r2SCAN meta-GGA gives the V5Os3B12 (10-14) surface (P-6m2) a surface energy of 2.87 J m⁻².
r2SCAN meta-GGA predicts that the spinel MgAl2S4 (1 0 0) surface has a surface energy of 0.52 J m⁻².
DFT (PBEsol) gives the Ca5PtSi2 (0 0 1) surface (I4/mcm) a surface energy of 0.76 J m⁻².
r2SCAN+rVV10 predicts that the Ag2MnV3S8 (1 0 0) surface (P213) has a surface energy of 0.59 J m⁻².
r2SCAN meta-GGA predicts that the LiAg2VO4 (1 1 0) surface (Pmn21) has a surface energy of 0.42 J m⁻².
r2SCAN meta-GGA predicts that the CuScCr4S8 (1 0 0) surface (F-43m) has a surface energy of 0.58 J m⁻².
r2SCAN meta-GGA gives the CsNa7S20 (1 0 1) surface (Pm) a surface energy of 0.21 J m⁻².
r2SCAN meta-GGA predicts that the Hf2Si (2 0 1) surface (Pnma) has a surface energy of 1.96 J m⁻².
r2SCAN meta-GGA predicts that the (10-16) surface of Y2BiSe (P63/mmc) has a surface energy of 0.81 J m⁻².
r2SCAN+rVV10 predicts that the HfTiMnNiSi2 (0 0 1) surface (P21/m) has a surface energy of 2.90 J m⁻².
r2SCAN meta-GGA gives the B4C (2 0 -3) surface (Cc) (remark: may be polar) a surface energy of 3.40 J m⁻².
r2SCAN+rVV10 gives the (321) surface of Tl2BeSnTe4 (I-42m) a surface energy of 0.38 J m⁻².